Mo(110), with half a layer of O in threefold hollows (2×1), O atom (bonded to C) of intact adsorbed tricarbonyl(1,3-cyclohexadiene)ruthenium, coverage 0.89 per nm² by r2SCAN ΔSCF on r2SCAN+rVV10 geometries (remark: not checked against measurements; at best metastable, as a reacted form is lower) → core-level O 1s binding-energy shift (relative to O bonded to C in gaseous Ru(chd)(CO)3, after adding the adsorbate-free surface's work function) -1.15 eV, initial-state part of the O 1s shift (relative to O bonded to C in gaseous Ru(chd)(CO)3, after adding the adsorbate-free surface's work function) 0.95 eV, final-state (screening) part of the O 1s shift (relative to O bonded to C in gaseous Ru(chd)(CO)3, after adding the adsorbate-free surface's work function) -2.10 eV
polar orthorhombic (Pca21) HfO2 with Mg on 6.25% of the cation sites and compensating vacancies on 3.12% of the O sites, (111) film at 0% biaxial strain, one quasi-random Hf30Mg2O62 cell by r2SCAN+rVV10 → average Born effective charge of Mg 2.26 e, average Born effective charge of Hf 5.13 e, average Born effective charge of O -2.56 e
aluminum-doped ZrO$_2$, monoclinic P21/c polymorph, 6.25% cation-site substitution, 1.56% of O sites vacant as compensation, fully relaxed, single Zr$_{30}$Al$_2$O$_{63}$ SQS by DFT (LDA) (remark: not checked against measurements) → pseudocubic lattice parameter, shortest axis 5.084 Å, intermediate pseudocubic lattice parameter 5.136 Å, largest pseudocubic lattice parameter 5.245 Å
gaseous CH2ClBr⁺, doublet, cation of: bromochloromethane by ωB97X-D3(BJ) → zero point energy (ZPE) 0.789 eV, minimum harmonic frequency ω$_{min}$ 239 1/cm, highest ν$_{harm}$ 3270 1/cm